We ran PBE on the cesium calcium yttrium telluride CsCaYTe$_3$ [Cmcm, orthorhombic] and found that its effective mass of electrons is 0.85 mₑ.
When ordered Hf$_{0.5}$Zr$_{0.5}$N [C2/m, monoclinic] is calculated with PBEsol, the N(E) within ~0.4 eV of E$_F$ is 0.306 states/eV per atom.